First-principles data

Formula	Space group	Theory	Highest Gamma-point phonon wavenumber of the calculated cell [cm^-1]
Ca3SeSi3	Cmmm	vdW-DF-C09	601.7